DFT results

We ran PBEsol on HSE06 geometries on the V_O–V_O pair in monoclinic ZrO2 (P2_1/c) (charge +1, spin 1/2, on the O site with 4 Zr at a mean 2.21 Å and the O site with 3 Zr at a mean 2.09 Å, about C1 symmetry, nucleus: Zr with 7 O at 2.05 to 2.28 Å, 6.3 Å from the atom with the most spin) (remark: hardly checked against measurements for such a metal; the orbital term is left out, and may be large; the isotropic part lacks core polarization) and found that its axial hyperfine parameter b of ⁹¹Zr (defined by A∥ = a + 2b) is -0.58 MHz.
When a V_Hf center in HfZrO4 (hafnium zirconium oxide) (Pc) (polar orthorhombic phase, Hf and Zr in alternate (001) planes, charge -1, spin 1/2, about C1 symmetry, nucleus: Zr with 7 O at 2.02 to 2.42 Å, 2.42 Å from the atom with the most spin) is calculated with DFT-HSE06 (remark: the state is in doubt; the isotropic part lacks core polarization), the axial hyperfine parameter b of ⁹¹Zr (defined by A∥ = a + 2b) is -1.61 MHz.